the reaction Rh(EtCp)(cod)* → Rh(EtCp)* + cod* on Rh(111) precovered with 5.7 CO per nm², 1.57 nm² cell, cod: 1,5-cyclooctadiene
functional: rev-vdW-DF2
remark: this method missed its lab check on clean surfaces' barriers; the barrier may be too high, as the path starts above the reactants' lowest state; DFT didn't follow the whole path; the clean surface's value is doubtful
energy of the transition state less that on the clean surface, both relative to the gas: -0.53 eV

elementary step Al(CH3)2Cl* → Al(CH3)2* + Cl* on RuAl(100) (Al termination) with CH3 pre-adsorbed at 6.5 per nm², A = 1.07 nm²
functional: r2SCAN+rVV10//rev-vdW-DF2
remark: the same calculation in rev-vdW-DF2 missed its lab check on clean surfaces' barriers; the saddle has no imaginary mode on a rigid slab; the layer rearranges into a higher form than its reference, and a lower one may exist; it binds differently on the clean surface
energy of the transition state less that on the clean surface, both relative to the gas: 1.63 eV

reaction chd* → cyclo[CH2CHCHCHCHCH]* + H* on Mo(110) precovered with 2.3 acac per nm², 1.75 nm² cell, acac: acetylacetonate, chd: 1,3-cyclohexadiene
functional: rev-vdW-DF2
remark: this method missed its lab check on clean surfaces' barriers; the layer has a lower arrangement that the search missed; the clean surface's cell may differ in width
energy of the transition state less that on the clean surface, both relative to the gas: 1.16 eV

the reaction Ti(CH3CH(CH3)O)4* + H* → Ti(CH3CH(CH3)O)3* + CH3CH(CH3)OH* on Si-terminated C54-TiSi2(111) precovered with 13.2 H per nm², 1.82 nm² cell
functional: optB88-vdW//rev-vdW-DF2
remark: the same calculation in rev-vdW-DF2 missed its lab check on clean surfaces' barriers; the layer has a lower arrangement that the search missed; the surface itself rearranges; the layer rearranges into a higher form than its reference, and a lower one may exist; the search may have missed a lower arrangement of the layer; may include a further rebuilding of the surface; the clean surface's value is doubtful; the barrier may be too low, as DFT didn't follow the whole path; the clean surface's cell may differ in width; it binds differently on the clean surface
energy of the transition state less that on the clean surface, both relative to the gas: -0.15 eV

reaction SiH3N(CH3)2* → N(CH3)2* + SiH3* on Si-terminated MnP-type RhSi(011) (axes b < a < c) precovered with 3.8 N(CH3)2 per nm², A = 1.58 nm²
functional: RPBE//rev-vdW-DF2
remark: the layer rearranges into a higher form than its reference, and a lower one may exist; only an estimate, as no saddle converged; it binds differently on the clean surface
energy of the transition state less that on the clean surface, both relative to the gas: 1.88 eV

SiH3N(CH3)2_ad → N(CH3)2_ad + SiH3_ad on Cl-precovered Mo3Si(110) (Si-term., 8.9 Cl_ad/nm²), A = 1.35 nm²
functional: optB88-vdW//rev-vdW-DF2
remark: the same calculation in rev-vdW-DF2 missed its lab check on clean surfaces' barriers; the surface itself rearranges; the layer rearranges into a higher form than its reference, and a lower one may exist; it binds differently on the clean surface
energy of the transition state less that on the clean surface, both relative to the gas: 3.15 eV

the reaction AlH(CH3)2* → AlH(CH3)* + CH3* on Al-terminated Al3Ta(110) precovered with 8.6 CH3O per nm², 1.4 nm² cell
functional: RPBE//rev-vdW-DF2
remark: the layer has a lower arrangement that the search missed; the surface itself rearranges; the layer rearranges into a higher form than its reference, and a lower one may exist; only an estimate, as no saddle converged; it binds differently on the clean surface
energy of the transition state less that on the clean surface, both relative to the gas: 2.82 eV

Ir(acac)3* → Ir(CH3C(O)CC(CH3)O)(acac)2* + H* step on iridium (211) bearing 2.2 adsorbed B atoms per nm², 1.82 nm² cell, acac: acetylacetonate
functional: rev-vdW-DF2
remark: this method missed its lab check on clean surfaces' barriers; the clean surface was searched harder than the layer
energy of the transition state less that on the clean surface, both relative to the gas: 0.65 eV

the reaction SiH4* → SiH3* + H* on Si-terminated TaSi2(10-12) precovered with 7.9 CH3O per nm², 1.53 nm² cell
functional: r2SCAN+rVV10//rev-vdW-DF2
remark: the same calculation in rev-vdW-DF2 missed its lab check on clean surfaces' barriers; the layer has a lower arrangement that the search missed; the surface itself rearranges; counts from the reactant's rearranged layer; the top may be too high, as its layer is in a higher form than the reactant's; the search may have missed a lower arrangement of the layer; may include a further rebuilding of the surface; it binds differently on the clean surface
energy of the transition state less that on the clean surface, both relative to the gas: 0.76 eV

reaction SiH3N(CH3)2* → SiH2N(CH3)2* + H* on Si-terminated IrSi(011) (axes b < a < c) precovered with 3.8 N(CH3)2 per nm², A = 1.57 nm²
functional: RPBE//rev-vdW-DF2
remark: the layer rearranges into a higher form than its reference, and a lower one may exist; the clean surface's value is doubtful
energy of the transition state less that on the clean surface, both relative to the gas: 2.22 eV

reaction Ru(PhEt)(chd)* → Ru(cyclo[CH2CHCHCHCHCH])(PhEt)* + H* on Ru(10-15) precovered with 5.9 NH per nm², 1.69 nm² cell, PhEt: ethylbenzene, chd: 1,3-cyclohexadiene
functional: optB88-vdW//rev-vdW-DF2
remark: the same calculation in rev-vdW-DF2 missed its lab check on clean surfaces' barriers; the barrier may be far too high, as the path may not begin at the reactant's lowest pose; the layer rearranges into a higher form than its reference, and a lower one may exist; the search may have missed a lower arrangement of the layer; the barrier may be too low, as DFT didn't follow the whole path; the clean surface was searched harder than the layer
energy of the transition state less that on the clean surface, both relative to the gas: 2.94 eV

Si2Cl6(ad) → 2 SiCl3(ad) on Si-terminated NbSi2(10-12), precovered with 7.8 Cl per nm², A = 1.53 nm²
functional: RPBE//rev-vdW-DF2
remark: the surface itself rearranges; counts from the reactant's rearranged layer; the top may be too high, as its layer is in a higher form than the reactant's; the clean surface's value is doubtful; only an estimate, as no saddle converged
energy of the transition state less that on the clean surface, both relative to the gas: 4.98 eV